Calculated properties

Ti$_6$CoSe$_2$ (titanium cobalt selenide) (space group P$\bar{6}$2m, #189)
functional: r²SCAN
reflectivity at 450 nm: 48 %
reflectivity at 550 nm: 56 %
reflectivity at 633 nm: 61 %
reflectivity at 650 nm: 62 %

PdC$_{10}$N$_2$H$_8$Br$_2$Cl$_2$ (space group P$\bar{1}$, #2)
functional: r2SCAN+rVV10 shifted to the HSE06 gap
direct absorption onset at α = 1 μm⁻¹: 4.42 eV
calculated absorption threshold measured from the band-gap energy: 0.29 eV
direct absorption onset at α = 10 μm⁻¹: 4.73 eV
absorption coefficient at 589 nm from direct transitions: 0.00 per μm
maximum theoretical PV efficiency for a 0.5-micrometer-thick absorber (direct absorption only): 0.0 %

AuGaTe (gold gallium telluride) (space group P2$_1$/c, #14)
functional: r2SCAN+rVV10
centroid of the occupied Te 5s PDOS (E$_{VBM}$ = 0): -11.53 eV
Te 5p orbital occupancy per atom: 4.3
centroid of the occupied Te 5p PDOS (E$_{VBM}$ = 0): -3.07 eV

Zr$_5$Pt intermetallic (space group Cmmm, #65)
functional: r²SCAN
Re ε$_r$ at 633 nm wavelength: -6.0
imaginary relative permittivity (2nk) at 633 nm: 20

SrAlSbO5 (space group C2/c)
functional: r²SCAN
m* of holes at 17° from the a-axis: 1.3 m_e
m$_h$* (17° from c*): 4.0 m_e
effective hole mass parallel to b: 16 m_e

lanthanum tungsten nitride (space group R3c, #161)
functional: r2SCAN shifted to the HSE06 gap
calculated absorption threshold measured from the band-gap energy: 0.31 eV
direct absorption onset at α = 10 μm⁻¹: 2.77 eV
absorption coefficient at 589 nm from direct transitions: 0.00 per μm
maximum theoretical PV efficiency for a 0.5-micrometer-thick absorber (direct absorption only): 13.6 %

KAgLa$_2$Br$_8$ (potassium silver lanthanum bromide) (space group P2/m, #10)
functional: r2SCAN+rVV10
centroid of the occupied La 4f PDOS (E$_{VBM}$ = 0): -1.74 eV
Br 4p orbital occupancy per atom: 5.5
centroid of the occupied Br 4p PDOS (E$_{VBM}$ = 0): -2.16 eV

La$_3$AuO$_6$ (lanthanum gold oxide) (space group P2/m, #10)
functional: r²SCAN
stiffness coefficient c$_{44}$: 17.5 GPa
stiffness coefficient c$_{55}$: 71.9 GPa
stiffness coefficient c$_{66}$: 51.8 GPa
stiffness coefficient c$_{15}$: -12.7 GPa
stiffness coefficient c$_{25}$: -12.0 GPa
stiffness coefficient c$_{35}$: -31.1 GPa

Sc$_8$CAs$_3$Se$_3$ (space group R$\bar{3}$m, #166)
functional: r²SCAN
ΔE$_f$: -1.48 eV atom⁻¹

La$_2$Ru$_3$RhSi$_4$ (lanthanum ruthenium rhodium silicide) (space group P$\bar{4}$m2, #115)
functional: r²SCAN
stiffness coefficient c$_{11}$: 267 GPa
stiffness coefficient c$_{12}$: 115 GPa
stiffness coefficient c$_{13}$: 71.0 GPa
stiffness coefficient c$_{33}$: 155 GPa
stiffness coefficient c$_{44}$: 82.5 GPa
stiffness coefficient c$_{66}$: 120 GPa

La$_2$Mg$_4$PdAu intermetallic (space group Amm2, #38)
functional: r²SCAN
stiffness coefficient c$_{11}$: 75.1 GPa
stiffness coefficient c$_{12}$: 49.3 GPa
stiffness coefficient c$_{13}$: 31.6 GPa
stiffness coefficient c$_{22}$: 78.4 GPa
stiffness coefficient c$_{23}$: 46.4 GPa
stiffness coefficient c$_{33}$: 98.1 GPa

VSiO$_3$ (space group C2/c, #15)
functional: r2SCAN+U shifted to the HSE06 gap
static index of refraction (electronic only): 1.82
electronic contribution to the dielectric constant: 3.32
RI at 589 nm: 1.85
optical birefringence (λ → ∞): 0.074
birefringence at a wavelength of 589 nm: 0.085
Abbe's number: 42

La$_2$AgAl$_2$ intermetallic (space group C2/m, #12)
functional: r²SCAN
unscreened Drude plasma frequency ħω_p: 2.72 eV
smallest principal value of unscreened ħω_p: 2.53 eV
lowest volume plasmon energy E$_p$: 11.88 eV
localized surface plasmon resonance quality factor −ε$_1$/ε$_2$ at 633 nm: 0.17
α$_s$ (opaque sample): 39 %
daylight transmission at 10 nm thickness: 19 %

TiAgZn$_2$ intermetallic (space group Fm$\bar{3}$m, #225)
functional: r²SCAN
total magnetic moment per atom: 0.00 μB per atom

K$_6$OS$_2$ (space group P2$_1$/c, #14)
functional: r2SCAN+rVV10
V$_{zz}$(O): -1.88 ×10²¹ V/m²
quadrupole asymmetry parameter for oxygen: 0.55
O NQCC (absolute value): 1.16 MHz
highest ν$_{NQR}$(O): 0.332 MHz
V$_{zz}$(S): -2.29 ×10²¹ V/m²
quadrupole asymmetry parameter for sulfur: 0.89

Cs$_2$KAlH$_6$ (cesium potassium aluminum hydride) (space group Fm$\bar{3}$m, #225)
functional: r²SCAN
energy separation between the two highest valence bands: 0.00 eV

InLiSiF$_6$ (space group P312, #149)
functional: r²SCAN
calculated smallest direct gap: 4.35 eV

SrLa$_2$Pd$_4$As$_4$ (strontium lanthanum palladium arsenide) (space group Pmmm, #47)
functional: r²SCAN
Sr 4d partial density of states at the Fermi level per eV per Sr atom: 0.26
La 5d partial density of states at the Fermi level per eV per La atom: 0.48
La 4f partial density of states at the Fermi level per eV per La atom: 0.053
Pd 4d partial density of states at the Fermi level per eV per Pd atom: 0.11
As 4s partial density of states at the Fermi level per eV per As atom: 0.014
As 4p partial density of states at the Fermi level per eV per As atom: 0.14

TiNb$_2$Al$_2$ intermetallic (space group P4/mbm, #127)
functional: r²SCAN
smallest aluminum–aluminum separation d$_{min}$: 2.50 angstrom
shortest Nb–Al distance: 2.63 angstrom
shortest Ti–Al distance: 2.77 angstrom

Mg$_3$NiRh$_2$ intermetallic (space group Cmmm, #65)
functional: r²SCAN
total magnetic moment per atom: 0.00 μB per atom

Y$_2$Cu$_4$SnGe$_3$ (yttrium copper tin germanide) (space group P$\bar{4}$m2, #115)
functional: r²SCAN
V$_{zz}$(Y): 4.03 ×10²¹ V/m²
quadrupole asymmetry parameter for yttrium: 0.12
V$_{zz}$(Sn): -16.9 ×10²¹ V/m²
quadrupole asymmetry parameter for tin: 0.00

Rb$_3$AlO$_3$ (rubidium aluminum oxide) (space group C2/m, #12)
functional: r2SCAN + spin-orbit coupling
SOC-corrected r2SCAN band gap: 3.42 eV

AgCd$_2$InSe$_4$ (silver cadmium indium selenide) (space group I$\bar{4}$2m, #121)
functional: r2SCAN+rVV10 shifted to the HSE06 gap
static index of refraction (electronic only): 2.61
electronic contribution to the dielectric constant: 6.80
RI at 589 nm: 2.77
optical birefringence (λ → ∞): 0.012
birefringence at a wavelength of 589 nm: 0.073
direct absorption onset at α = 1 μm⁻¹: 1.28 eV

Sr$_2$InGaN (strontium indium gallium nitride) (space group P2$_1$/m, #11)
functional: r2SCAN+rVV10
density of states at the Fermi level: 0.36 per eV per atom